Computed values

[r2SCAN molecular dynamics] pristine copper (111) surface, one impact of a neutral 25 eV Ar atom, incident perpendicular to a 0 K slab, targeted 0.1 Å from the middle of the widest opening between the top atoms, undeflected path passing 1.36 Å from one top Cu atom and 1.47 Å from another, depths positive below and negative above the uppermost host atom (remark: one trajectory, not a mean): gain in potential energy (at 36.6 fs) = 13.47 eV, gain in potential energy (at 78.4 fs) = 11.17 eV, gain in potential energy (at 106.8 fs) = 13.48 eV, gain in potential energy (at 129.2 fs) = 14.59 eV, gain in potential energy (at 149.5 fs) = 12.66 eV, gain in potential energy (at 169.3 fs) = 10.90 eV
[LAK on r2SCAN geometries] amorphous InGaZnO4, Zn atom (bonded to 4 O; 3.45 Å from the defect) at interstitial H (charge -1; as a hydroxyl; nearest metals Ga at 2.6 Å, Zn at 2.6 Å, Zn at 2.7 Å, In at 3.0 Å and Ga at 3.2 Å) (remark: such values missed their lab check; a learned potential made the glass; it may ionize in a larger cell; metals trap two of the electrons, and in HSE06 such forms are almost never as stable as charge +1; includes a lasting rearrangement of the glass): quadrupole coupling C_Q of ⁶⁷Zn = 20.2 MHz
[HISS] F-for-O substitution in amorphous In-Zn oxide with 1 In to every 1 Zn, at an O site originally bonded to Zn at 1.96 Å, In at 2.09 Å, In at 2.14 Å, Zn at 2.22 Å, Fermi level at the conduction band minimum, against ½F2 and ½O2 (remark: a learned potential made the glass; not checked against measurements; one site in one model; includes a lasting rearrangement of the glass): formation energy (charge -1) = 0.96 eV
[DFT-HSE06] wurtzite Al0.75Sc0.25N with Y on 16.7% of the cation sites, stress-free, one quasi-random Al28Sc12Y8N48 cell (remark: the same calculation in r2SCAN+rVV10 missed its lab check): electromechanical coupling kt² = 21.4 %
[PBEsol ΔSCF on HSE06 geometries] SiO2 on the Si3N4 substrate, Si atom (bonded to 1 O at 1.61 Å, 2 N at 1.67 to 1.80 Å and 1 Cl at 2.02 Å; bonded to the added Cl; 0.8 Å into the amorphous Si3N4 from the interface) at a Si dangling bond (backed by two N and one O) with added Cl (charge 0; 0.1 Å into the amorphous SiO2 from the interface) in a stack (remark: atoms' shifts narrowly missed their lab check; one small model of the interface; the frozen core made Si's shifts 12% too large in test molecules): core-level Si 2p binding-energy shift (relative to the mean line inside the amorphous Si3N4 without the defect) = 0.65 eV, initial-state part of the Si 2p shift (relative to the mean line inside the amorphous Si3N4 without the defect) = 0.43 eV, final-state (screening) part of the Si 2p shift (relative to the mean line inside the amorphous Si3N4 without the defect) = 0.22 eV
[r2SCAN with HSE06 band edges] GaAl7N8 (Cm), Ru on Al's site, an ordered alloy, on the 4b site with 4 N neighbours at a mean 1.89 Å (remark: such peaks were too low in GaN): emission peak if radiative (hole capture at charge 0) = 2.16 eV
[PBEsol on r2SCAN geometries] AlN (P63mc), recoiling Al atom, wurtzite structure, bonded to 4 N, 192-atom cell at 0 K, kicked along [0.91 -0.22 -0.69 -1], 48° from pointing at a bonded neighbour, on a line that passes 0.9 Å from the N atom 4.3 Å ahead, one trajectory after a recoil of 42.8 eV (remark: not checked against measurements): energy stored in the relaxed damage = 10.88 eV
[rev-vdW-DF2] substitutional C at a top-layer Ni site of the Ni-terminated δ-Ni2Si(100) surface, shortest axis b, longest axis c, carbon relaxes out of the lattice site (remark: this method missed its lab check on pure metals; the clean slab may be magnetic): substitution energy (C taken from gaseous CH4 minus 2 H2, Ni returned to ferromagnetic solid Ni) = 3.01 eV